Simulation summary

Compound	Symmetry	Method	Electronic DOS in a window of about ±0.4 eV centered on the Fermi energy [states/eV per atom]	Highest Γ-point phonon frequency of the simulation cell [1/cm]	Energy relative to the composition-weighted average of TaSnSe2 and NbSnSe2 in their P-6m2 forms [meV per atom]
TaNb2Sn3Se6	P-62m	GGA-PBEsol	0.420	317.8	-0.561